[r2SCAN on r2SCAN+rVV10 geometries] AlN(0001), with three F for every four top Al atoms, surface Al atom (bonded to 3 N, and to S of the adsorbate; 1.8 Å below the adsorbate-free surface's top heavy atom) beside intact adsorbed EtSH, coverage 1.00 per nm² (remark: the slab has an unscreened polarization field; a bond of the surface opens): Q_Bader of Al (ground state) = 2.37 e, net Bader charge of the core-ionized aluminum atom, core-hole charge included = 2.52 e
[r2SCAN ΔSCF on r2SCAN+rVV10 geometries] pristine C54 TiSi2(001), Ta atom (in F4Ta; bonded to 4 F, and to 2 Si of the surface) of reacted TaF5 (split into F4Ta (on Si and Ti) and F (on Ti)), θ = 0.64 nm⁻² (remark: its lab check passed, but had no case like this; the thin slab distorts; the surface is metastable, as it has a lower form; its calibration, in a metal, may not carry over; other products may be lower; less sure for a transition metal in a compound): Ta 4f7/2 core-level binding energy (CLBE, Fermi-level reference, aligned to one measured peak) = 24.54 eV
[HSE06-D3(BJ)//r2SCAN+rVV10] rutile SnO2(110), hydroxylated with 4.7 terminal OH/nm² and 4.7 bridging OH/nm², reaction O-H* + Ga(NMe2)3 → O-Ga(NMe2)2* + HNMe2 (first ligand exchange), 1.29 nm² supercell (remark: not checked against measurements; sensitive to the slab's thickness): reaction energy from separated reactants to separated products = -0.70 eV, ΔE_rxn from the separated reactants to the adsorbed products, prior to desorption = -2.43 eV, desorption energy of the gaseous product = 1.73 eV
[binary-encounter-Bethe (BEB) theory on G0W0 levels//ωB97X-D3(BJ)] gaseous Pt(CO)2(py), name: dicarbonyl(pyridine)platinum (remark: not checked against measurements): Maxwellian-averaged ionization rate coefficient at an electron temperature of 2 eV = 1.3e-15 m³/s, Maxwellian-averaged ionization rate coefficient at an electron temperature of 3 eV = 8e-15 m³/s, Maxwellian-averaged ionization rate coefficient at an electron temperature of 5 eV = 4.3e-14 m³/s, Maxwellian-averaged ionization rate coefficient at an electron temperature of 10 eV = 2e-13 m³/s
[r2SCAN meta-GGA] amorphous mixed oxide of indium, gallium and zinc in the atomic proportions 1:4:1, O atom (neighbours Ga at 1.93 Å (which has 4 O), Ga at 1.94 Å (4 O), In at 2.33 Å (5 O), In at 2.41 Å (5 O); 2.8 Å from the defect) at an O vacancy (charge +2; the missing O was bonded to 3 Ga; nearest metals Ga at 1.7 Å, Ga at 2.3 Å, Ga at 2.3 Å, Ga at 3.4 Å and Ga at 3.6 Å) (remark: not checked against measurements; a learned potential made the glass; without the cell's charged background, about 0.2 eV higher per unit of positive charge; with the core hole its sign may differ): O 1s XPS binding energy shift (initial-state approximation) referenced to the mean of all O sites in the defect-free film = 1.01 eV, initial-state O 1s core-level binding energy shift relative to the same atom in the defect-free structure = 0.77 eV
[HSE06 hybrid DFT] 4H-SiC, Mg–Al complex (Mg_Si–Al_Si), 4H polytype, charge 0, spin 3/2, on the hexagonal site of Si and the quasi-cubic site of Si, about Cs symmetry, nucleus: Mg with 4 C at 2.10 to 2.13 Å, part of the defect, 2.1 Å from the atom with the most spin (remark: the isotropic part lacks core polarization): ²⁵Mg isotropic hyperfine coupling constant = 9.88 MHz, ²⁵Mg axial hyperfine parameter b (A∥ = a + 2b) = -0.39 MHz
[r2SCAN+rVV10//rev-vdW-DF2] reaction Ni(CH2CHCH2)Cp(g) + 8 NH3(g) → Ni(s) + 8 HCN(g) + 13 H2(g) (remark: this method missed its lab check, putting depositions too far uphill): electronic reaction energy ΔE_r = 17.78 eV, free energy of reaction, ΔG_r, at 200 °C and a partial pressure of 1 bar for each gas = 7.26 eV, free energy of reaction, ΔG_r, at 300 °C and a partial pressure of 1 bar for each gas = 5.68 eV, free energy of reaction, ΔG_r, at 400 °C and a partial pressure of 1 bar for each gas = 4.07 eV
[RPBE on r2SCAN geometries] vanadium nitride VN in P-6m2, Cr diffusion by exchange with a vacancy, on the V sublattice, in a pair with one V vacancy (remark: the same calculation in r2SCAN missed its lab check): diffusion activation energy at constant vacancy concentration = 2.56 eV